First-principles data

[EAM (force field)] rhenium (Re) (P6_3/mmc) (remark: without LO-TO splitting): ω_max(Γ) = 247 1/cm
[PBE] TaBiCa2O6 (P4/mmm) (remark: without LO-TO splitting): ω_max(Γ) = 771 1/cm
[PBEsol] GaNaSe2 (I4/mcm) (remark: without LO-TO splitting): ω_max(Γ) = 284 1/cm
[PET-MAD-S 1.6 (machine-learned potential)] In3As2Sb (P2/m) (remark: without LO-TO splitting): ω_max(Γ) = 162 1/cm
[r²SCAN] wurtz-stannite SnCdLi2S4, +2.4% (001) biaxial strain (remark: without LO-TO splitting): ω_max(Γ) = 379 1/cm
[PET-OMat-S (machine-learned potential)] ordered PdGe0.5Si0.5 (Pmn2_1) (remark: without LO-TO splitting): ω_max(Γ) = 348 1/cm
[PBE] MgGeN2 (P3m1) (remark: without LO-TO splitting): ω_max(Γ) = 791 1/cm
[vdW-DF-cx] CdZnSnO4 (Pmma) (remark: without LO-TO splitting): ω_max(Γ) = 663 1/cm
[MACE-MPA-0 (machine-learned potential)] HfNb5CN5 (P3m1) (remark: without LO-TO splitting): ω_max(Γ) = 523 1/cm
[PET-OMAD-S (machine-learned potential)] Ag2SeBr6 (Fm-3m) (remark: without LO-TO splitting): ω_max(Γ) = 239 1/cm
[MACE-MPA-0 (machine-learned potential)] ZnCdSn2O4 (Pm) (remark: without LO-TO splitting): ω_max(Γ) = 455 1/cm
[r²SCAN] Al2PSb (R3m), at 2 GPa (remark: without LO-TO splitting): ω_max(Γ) = 433 1/cm
[LDA] rock-salt ScS (Fm-3m) (remark: without LO-TO splitting): ω_max(Γ) = 336 1/cm
[LDA] ordered PbS0.5Se0.5 (Amm2) (remark: without LO-TO splitting): ω_max(Γ) = 214 1/cm
[MACE-MPA-0 (machine-learned potential)] SrMg (Pm-3m) (remark: without LO-TO splitting): ω_max(Γ) = 158 1/cm
[PET-MAD-S 1.6 (machine-learned potential)] B2 ruthenium monosilicide, (110) in-plane biaxial strain of +3%, no out-of-plane cell relaxation (remark: without LO-TO splitting): ω_max(Γ) = 226 1/cm